the gas-phase reaction As(nPr)3 → As(nPr)2 + nPr was studied in a collision-limit estimate on r2SCAN-D4//PBE0-D3(BJ) (remark: not checked against measurements), where its log10 k∞ (s⁻¹), upper bound, 200 °C equals -5.6, its log10 k∞ (s⁻¹), upper bound, 300 °C equals -1.0 and its log10 k∞ (s⁻¹), upper bound, 400 °C equals 2.3.
Within B2GP-PLYP-D3(BJ)//ωB97X-D3(BJ), the gas-phase dissociative ionization e⁻ + GeMe3(OSiH3) → GeMe2(OSiH3) + CH3⁺ + 2 e⁻ (remark: not checked against measurements) is found to have a thermochemical reaction threshold ΔE(0 K) of 13.17 eV.